We ran r2SCAN+rVV10 on Ti-site-substituted SrTiO3 in the perovskite structure (4 Hf per 8 f.u.) (quasi-random site occupation (one cell), zero-stress geometry) (remark: not checked against measurements) and found that its energy relative to 0.5 perovskite SrTiO3 + 0.5 perovskite SrHfO3 is 78.5 meV per formula unit.